DFT results

bare Cu(111), NH3 adsorbed on a full inhibitor layer of acetylacetone (enol) (bound by Hacac → C5H7O2* + ½ H2; 2.7 per nm²), 1.48 nm² cell / transition-state theory on r²SCAN+rVV10 (remark: this method missed its lab check on layers' densities and losses; includes a rearrangement of the surface) / Arrhenius E$_{des}$ for intact molecular desorption at 250 °C: 0.55 eV / log10 of the attempt frequency for molecular desorption in s⁻¹ at 250 °C: 16.7 / common logarithm of k$_{des}$ in s⁻¹ for the molecularly adsorbed species leaving intact at 150 °C: 10.0 / common logarithm of k$_{des}$ in s⁻¹ for the molecularly adsorbed species leaving intact at 250 °C: 11.3 / common logarithm of k$_{des}$ in s⁻¹ for the molecularly adsorbed species leaving intact at 350 °C: 12.2 / common logarithm of k$_{des}$ in s⁻¹ for the molecularly adsorbed species leaving intact at 450 °C: 12.8
bare W(110), tetrakis(dimethylamido)hafnium adsorbed on a full inhibitor layer of hexafluoroacetylacetone (enol) (bound by Hhfac → C5HO2F6* + ½ H2; 2.0 per nm²), 1.48 nm² cell / transition-state theory on rev-vdW-DF2//r²SCAN+rVV10 (remark: not checked against measurements; with estimated vibrations) / Arrhenius E$_{des}$ for intact molecular desorption at 250 °C: 0.72 eV / common logarithm of k$_{des}$ in s⁻¹ for the molecularly adsorbed species leaving intact at 150 °C: 10.5 / common logarithm of k$_{des}$ in s⁻¹ for the molecularly adsorbed species leaving intact at 250 °C: 12.1
amorphous Si3N4 with 4.3 NH2 and 4.3 NH per nm², tetrakis(tert-butoxo)hafnium adsorbed on a full inhibitor layer of acetylacetone (enol) (bound by Hacac + NH2* → C5H7O2* + NH3; 3.4 per nm²), less one molecule per cell,, 1.16 nm² cell / transition-state theory on HSE06-D3(BJ)//r²SCAN+rVV10 (remark: not checked against measurements; crowded by its periodic images; one patch of a glass that a learned potential made; the slab has a lower form; with estimated vibrations) / Arrhenius E$_{des}$ for intact molecular desorption at 250 °C: 1.31 eV / common logarithm of k$_{des}$ in s⁻¹ for the molecularly adsorbed species leaving intact at 150 °C: 8.3 / common logarithm of k$_{des}$ in s⁻¹ for the molecularly adsorbed species leaving intact at 250 °C: 11.3
bare Ru(0001), bis(ethylcyclopentadienyl)ruthenium adsorbed on a full inhibitor layer of methanethiol (bound by MeSH → CH3S* + ½ H2; 6.3 per nm²), 1.57 nm² cell / transition-state theory on optB88-vdW//r²SCAN+rVV10 (remark: not checked against measurements; with estimated vibrations) / Arrhenius E$_{des}$ for intact molecular desorption at 250 °C: 0.57 eV / common logarithm of k$_{des}$ in s⁻¹ for the molecularly adsorbed species leaving intact at 150 °C: 11.4 / common logarithm of k$_{des}$ in s⁻¹ for the molecularly adsorbed species leaving intact at 250 °C: 12.8
methyl-functionalized amorphous SiO$_2$ (model of SiOCH) with 2.8 Si-CH$_3$/nm² and 1.4 OH/nm², dimethylbis(methylcyclopentadienyl)hafnium adsorbed, in-plane cell area 1.45 nm² / transition-state theory on HSE06-D3(BJ)//r²SCAN+rVV10 (remark: not checked against measurements; one patch of a glass that a learned potential made; the slab may have a lower form) / Arrhenius E$_{des}$ for intact molecular desorption at 250 °C: 0.83 eV / common logarithm of k$_{des}$ in s⁻¹ for the molecularly adsorbed species leaving intact at 150 °C: 7.8 / common logarithm of k$_{des}$ in s⁻¹ for the molecularly adsorbed species leaving intact at 250 °C: 9.7 / common logarithm of k$_{des}$ in s⁻¹ for the molecularly adsorbed species leaving intact at 350 °C: 11.0 / common logarithm of k$_{des}$ in s⁻¹ for the molecularly adsorbed species leaving intact at 450 °C: 11.9
clean (111) facet of Pt, bis(tert-butylimido)bis(dimethylamido)molybdenum adsorbed, in-plane cell area 1.07 nm² / transition-state theory on r²SCAN+rVV10 (remark: its electronic state is in doubt) / Arrhenius E$_{des}$ for intact molecular desorption at 250 °C: 3.77 eV / log10 of the attempt frequency for molecular desorption in s⁻¹ at 250 °C: 24.3 / common logarithm of k$_{des}$ in s⁻¹ for the molecularly adsorbed species leaving intact at 150 °C: -20.6 / common logarithm of k$_{des}$ in s⁻¹ for the molecularly adsorbed species leaving intact at 250 °C: -12.0 / common logarithm of k$_{des}$ in s⁻¹ for the molecularly adsorbed species leaving intact at 350 °C: -6.1 / common logarithm of k$_{des}$ in s⁻¹ for the molecularly adsorbed species leaving intact at 450 °C: -2.0
clean (110) facet of Mo, MoCl5 adsorbed on a full inhibitor layer of thiophene (bound by thiophene → C4H4S*; 2.6 per nm²), less one molecule per cell,, in-plane cell area 1.54 nm² / transition-state theory on rev-vdW-DF2//r²SCAN+rVV10 (remark: not checked against measurements; with estimated vibrations) / Arrhenius E$_{des}$ for intact molecular desorption at 400 °C: 3.40 eV / common logarithm of k$_{des}$ in s⁻¹ for the molecularly adsorbed species leaving intact at 250 °C: -14.8 / common logarithm of k$_{des}$ in s⁻¹ for the molecularly adsorbed species leaving intact at 400 °C: -7.4 / common logarithm of k$_{des}$ in s⁻¹ for the molecularly adsorbed species leaving intact at 550 °C: -2.8
amorphous Al$_2$O$_3$ with 7.2 OH/nm², Mo(C6H6)2 adsorbed on a full inhibitor layer of aniline (bound by aniline + OH* → C6H6N* + H2O; 4.5 per nm²), less one molecule per cell,, in-plane cell area 1.11 nm² / transition-state theory on HSE06-D3(BJ)//r²SCAN+rVV10 (remark: not checked against measurements; a structure isn't fully relaxed; one patch of a glass that a learned potential made; the slab has a lower form; with estimated vibrations) / Arrhenius E$_{des}$ for intact molecular desorption at 250 °C: 0.64 eV / common logarithm of k$_{des}$ in s⁻¹ for the molecularly adsorbed species leaving intact at 150 °C: 8.8 / common logarithm of k$_{des}$ in s⁻¹ for the molecularly adsorbed species leaving intact at 250 °C: 10.3 / common logarithm of k$_{des}$ in s⁻¹ for the molecularly adsorbed species leaving intact at 350 °C: 11.3
amorphous TiO$_2$ with 4.1 OH/nm², MoO2Cl2 adsorbed on a full inhibitor layer of butanethiol (bound by BuSH + OH* → C4H9S* + H2O; 2.7 per nm²), less one molecule per cell,, in-plane cell area 1.46 nm² / transition-state theory on HSE06-D3(BJ)//r²SCAN+rVV10 (remark: not checked against measurements; one patch of a glass that a learned potential made; with estimated vibrations) / Arrhenius E$_{des}$ for intact molecular desorption at 400 °C: 1.48 eV / common logarithm of k$_{des}$ in s⁻¹ for the molecularly adsorbed species leaving intact at 250 °C: 3.6 / common logarithm of k$_{des}$ in s⁻¹ for the molecularly adsorbed species leaving intact at 400 °C: 6.8 / common logarithm of k$_{des}$ in s⁻¹ for the molecularly adsorbed species leaving intact at 550 °C: 8.8
bare TiN(100), tricarbonyl(trimethylenemethane)ruthenium adsorbed on a full inhibitor layer of N,N-dimethylaniline (bound by PhNMe2 → C8H10N* + ½ H2; 2.2 per nm²), less one molecule per cell,, 1.78 nm² cell / transition-state theory on r²SCAN+rVV10 (remark: not checked against measurements; its electronic state is in doubt; with estimated vibrations) / Arrhenius E$_{des}$ for intact molecular desorption at 250 °C: 1.06 eV / log10 of the attempt frequency for molecular desorption in s⁻¹ at 250 °C: 19.3 / common logarithm of k$_{des}$ in s⁻¹ for the molecularly adsorbed species leaving intact at 150 °C: 6.7 / common logarithm of k$_{des}$ in s⁻¹ for the molecularly adsorbed species leaving intact at 250 °C: 9.1 / common logarithm of k$_{des}$ in s⁻¹ for the molecularly adsorbed species leaving intact at 350 °C: 10.7
native oxide of molybdenum, modeled as amorphous MoO$_3$ with 4.1 OH per nm², (cyclopentadienyl)tris(dimethylamido)hafnium adsorbed, in-plane cell area 1.46 nm² / transition-state theory on rev-vdW-DF2//r²SCAN+rVV10 (remark: not checked against measurements; an electron probably moves on adsorption; one patch of a glass that a learned potential made) / Arrhenius E$_{des}$ for intact molecular desorption at 250 °C: 0.97 eV / common logarithm of k$_{des}$ in s⁻¹ for the molecularly adsorbed species leaving intact at 150 °C: 9.2 / common logarithm of k$_{des}$ in s⁻¹ for the molecularly adsorbed species leaving intact at 250 °C: 11.5 / common logarithm of k$_{des}$ in s⁻¹ for the molecularly adsorbed species leaving intact at 350 °C: 12.9